DFT results

Compound & Space group & System & Functional & Remark & Result \\
\hline
LiBe$_2$AlSe$_4$ & I-4 & - & r2SCAN meta-GGA & - & magnetic moment 0.0 μB per atom \\
Na3Bi & Fm-3m & - & r2SCAN+rVV10 & - & magnetic moment 0.0 μB per atom \\
B$_2$NOF$_7$ & P1 & - & r2SCAN+rVV10 & - & E$_{form}$ -2.4 eV/atom \\
zinc azide & P2$_1$/c & - & HSE06+D3 & - & cell volume per atom 14 Å^3/atom \\
NaGeTaO$_5$ & C2/c & - & HSE06+D3 & - & magnetic moment 0.0 μB per atom \\
Fe$_3$O$_2$F$_4$ & P4$_2$/mnm & - & r2SCAN+U & - & E$_{form}$ -2.2 eV/atom \\
Al2GeTe & I-42d & temperature: 300 & HSE06 hybrid DFT & - & BTE-calculated κ$_{latt}$ in the direction of easiest heat flow at 300 K (DFT-HSE06) 22.72 W m⁻¹ K⁻¹; directionally averaged lattice thermal conductivity κ$_L$ of the isotopically pure crystal at 300 K from the HSE06 phonon BTE 23.54 W m⁻¹ K⁻¹; relative weight of the four-phonon channel in the scattering of phonons that carry heat, from HSE06-based Boltzmann transport at 300 K 8.5 %; phonon mean free path at which the normalized cumulative κ$_L$ reaches 0.5 (BTE with HSE06, T = 300 K) 339.7 nm; BTE-calculated a-axis lattice thermal conductivity κ$_L$ at T = 300 K at the HSE06 level 22.72 W m⁻¹ K⁻¹; lattice thermal conductivity κ$_b$ at 300 K from HSE06 BTE calculations 22.72 W m⁻¹ K⁻¹ \\
LiMgAg6 & Fm-3m & - & r2SCAN meta-GGA & - & magnetic moment 0.0 μB per atom \\
Zn$_3$BeTe$_4$ & P-43m & temperature: 300 & Boltzmann equation in PET-MAD, on a structure that the potential relaxed and DFT didn't & - & off-diagonal fraction κ$_{OD}$/κ$_L$ at 300 K (phonon Boltzmann transport, MLFF) 0.94 %; four-phonon scattering fraction for heat-carrying phonons at 300 K (BTE, MLIP) 17.1 %; Λ at κ$_{cum}$/κ$_L$ = 0.5 (MLP-based phonon BTE, 300 K) 453.1 nm; κ$_{lat}$ (a axis, 300 K, MLIP-BTE) 19.80 W m⁻¹ K⁻¹; lattice thermal conductivity κ$_b$ at 300 K from BTE calculations with an ML potential 19.80 W m⁻¹ K⁻¹; lattice thermal conductivity along the c axis at 300 K (BTE, MLIP) 19.80 W m⁻¹ K⁻¹ \\
Ca$_2$CuNi$_2$V$_3$O$_{12}$ & P2$_1$/c & temperature: 300 & r2SCAN+U & without scattering by spins & maximum directional κ$_L$ at 300 K from the r2SCAN+U phonon Boltzmann transport equation 2.05 W m⁻¹ K⁻¹; directionally averaged isotopically pure lattice thermal conductivity κ$_{lat}$ at 300 K from the Boltzmann transport equation with r²SCAN+U 1.87 W m⁻¹ K⁻¹; κ$_L$ along a at 300 K (BTE, r2SCAN+U) 1.89 W m⁻¹ K⁻¹; lattice contribution to the thermal conductivity along b at 300 K (Peierls–Boltzmann equation, r2SCAN with a Hubbard U correction) 1.69 W m⁻¹ K⁻¹; c-axis lattice thermal conductivity at 300 K from the Boltzmann transport equation with r2SCAN+U 2.05 W m⁻¹ K⁻¹ \\
MoTe3O9 & P31c & - & DD-r2SCANH with spin-orbit coupling & - & computed bandgap 4.1 eV \\
cesium perrhenate & Cmc2$_1$ & - & PBE0 & - & magnetic moment 0.0 μB per atom \\
Mg$_4$Cu$_{15}$Ag$_5$CdZn$_{15}$ & R-3m & - & r2SCAN, for the best-conducting or the mean polarisation & - & ħω_p of the lowest plasmon (most conductive polarisation or polarisation average) 11.62 eV \\
PbP2S6 & Fdd2 & - & DD-r2SCANH with spin-orbit coupling & - & DD-r2SCANH minimum direct gap minus fundamental gap 0.30 eV \\
BaCaSi & Pnma & - & r2SCAN meta-GGA & - & shear modulus of elasticity 20 GPa; Young's modulus 51 GPa \\
(11-20) La$_2$MgSiO$_6$ surface & R-3 & - & r2SCAN meta-GGA & - & surface energy 1.3 J/m^2 \\
CdInPS & P3m1 & - & r2SCAN meta-GGA & - & shear modulus of elasticity 25 GPa; Young's modulus 67 GPa \\
HfZr$_2$Pd & P4mm & - & r2SCAN meta-GGA & - & density 9.48 g/cc; E$_{hull}$ (compound itself excluded from the hull) 33 meV/atom; E$_{coh}$ per atom 5.81 eV/atom; total density of states (TDOS) at E$_F$ 0.78 per eV per atom \\
SrHfS3 & R-3 & (0001) surface & r2SCAN meta-GGA & - & surface energy 0.5 J/m^2 \\
Mg$_2$Au & P4/nmm & - & r2SCAN, from the optical spectrum & - & plasma frequency of the Drude term 7.21 eV \\
InTe & Fm-3m & (210) surface & r2SCAN+rVV10 & - & surface energy 0.5 J/m^2 \\
FePtP6 & Pn-3 & - & r2SCAN meta-GGA & - & E$_{form}$ -0.5 eV/atom \\
CoRu$_3$Sb$_9$Te$_3$ & R3 & - & r2SCAN, from the elastic constants & - & longitudinal sound velocity v$_l$ (polycrystalline average) 4.87 km/s; S-wave velocity V$_S$ of the polycrystalline aggregate 2.90 km/s; θ$_D$ from the elastic constants C$_{ij}$ 327 K \\
MnPtO$_4$ & I4$_1$md & - & r2SCAN meta-GGA & - & largest atomic magnetic moment 2.40 μ_B; saturation magnetisation μ_0M_s 0.00 T; E(lowest non-FM order) − E(FM) -30 meV per magnetic atom \\